Calculated properties

compound, space group, functional, density [g/cm^3], ΔE vs. competing phases [meV atom⁻¹], cohesive energy (E_coh) [eV per atom]
Ba4Sb6O19, Pn-3, r2SCAN meta-GGA, 5.89, 53, 4.76